Simulation summary

Crystal; Space group; Case; Functional; Remark; Formation energy per atom [eV per atom]
tetragonal Zr2Rh; I4/mmm, tetragonal; -; r²SCAN; -; -0.61
monoclinic B4SbAsP2; Pm, monoclinic; SL with (m, n) = (1, 1); GGA-PBEsol; -; -0.06
tetragonal Zr4IrCu; P4/mmm, tetragonal; -; HSE; doubtful: it includes the strain energy of another functional's geometry; -0.41
ZrNbC; P3m1; 1 + 1 superlattice; LDA; doubtful: it includes the strain energy of another functional's geometry; -0.57